| crystal | functional | remark | result | experiment |
|---|---|---|---|---|
| Zr2InN(0001) contact on hexagonal CdSe(0001)A | r2SCAN+rVV10 with HSE06 band edges | this method failed a lab check: a barrier's change between two metals on one substrate | electron barrier -0.30 eV; hole barrier 1.75 eV | - |
| DyH2(111) contact on hexagonal MoTe2(0001) | r2SCAN+rVV10 with HSE06 band edges | this method failed a lab check: a barrier's change between two metals on one substrate; 4f levels left out | electron barrier 0.26 eV; hole barrier 0.94 eV | - |
| Cr(110) bonded to NaCl(001) (rock salt type) | r2SCAN+rVV10 with HSE06 band edges | - | electron barrier 1.86 eV | - |
| Tl(0001) bonded to ZnO(11−20) (wurtzite type) | r2SCAN+rVV10 with HSE06 band edges | - | electron barrier -0.05 eV | - |
| WP2–Si(111) interface | r2SCAN with HSE06 band edges | this method failed its lab check | electron barrier 0.48 eV; hole barrier 0.64 eV | - |
| Hf(0001) contact on LiO(0001) | r2SCAN+rVV10 with HSE06 band edges | this method failed a lab check: a barrier's change between two metals on one substrate | electron barrier 3.31 eV; hole barrier 1.05 eV | - |
| MoC(10-11) contact on BaMg2Sb2(10-11) | r2SCAN+rVV10 with HSE06 band edges | this method failed a lab check: a barrier's change between two metals on one substrate | electron barrier 0.32 eV; hole barrier 0.84 eV | - |
| TaSn2–3C-SiC(110) interface | r2SCAN with HSE06 band edges | this method failed its lab check | electron barrier 0.42 eV; hole barrier 1.80 eV | - |
| PtCoO2(01-12) contact on cubic GaN(110) | r2SCAN+rVV10 with HSE06 band edges | this method failed a lab check: a barrier's change between two metals on one substrate | electron barrier 1.01 eV; hole barrier 1.99 eV | - |
| ScAs on AlP(110) | r2SCAN with HSE06 band edges | this method failed a lab check: a barrier's change between two contacts on one III–V crystal; this method failed a lab check: a barrier's change between two nitrides or other such compounds on Si or Ge | electron barrier 0.96 eV; hole barrier 1.29 eV | - |
| amorphous Zr0.9Sc0.1O1.95 on GaN | r2SCAN with hybrid band edges | a learned potential made the glass; this method failed a lab check: barrier for electrons | electron barrier 1.318 eV | - |
| Mo(110) on SiO2(110) (rutile structure) | r2SCAN+rVV10 with HSE06 band edges | - | electron barrier 4.03 eV | Mo on SiO2 (amorphous): Schottky barrier for electrons = 3.4 eV (film, 300 K, photoelectric threshold, metal into oxide, internal photoemission) |